{"formula": "baddeleyite (zirconium(IV) oxide)", "case": "pair made of a La dopant on a Zr site and a missing O atom (LaZr–VO), charge 0, spin 1/2, on the O site with 3 Zr at a mean 2.09 Å, about C1 symmetry, nucleus: Zr with 7 O at 2.04 to 2.29 Å, 3.46 Å from the atom with the most spin", "xc": "DD-PBE0 on HSE06 geometries", "remark": "hardly checked against measurements for such a metal; much of the isotropic part may be the PAW potential's error; the isotropic part is numerically unsure by about 3 MHz; the orbital term is left out, and may be large; the isotropic part lacks core polarization", "⁹¹Zr isotropic hyperfine coupling constant [MHz]": -8.31}
{"formula": "AlN (aluminium nitride)", "case": "pair made of a Zr dopant on an Al site and a Zr dopant on an Al site (ZrAl–ZrAl), charge -1, spin 1/2, about Cs symmetry, nucleus: Zr with 5 N at 2.10 to 2.79 Å, part of the defect, 2.79 Å from the atom with the most spin", "xc": "r2SCAN on HSE06 geometries", "remark": "hardly checked against measurements for such a metal; much of the isotropic part may be the PAW potential's error; the isotropic part is numerically unsure by about 3 MHz; the orbital term is left out, and may be large; the isotropic part lacks core polarization; in a test radical the isotropic part was over 25% off the all-electron value", "⁹¹Zr isotropic hyperfine coupling constant [MHz]": -25.2}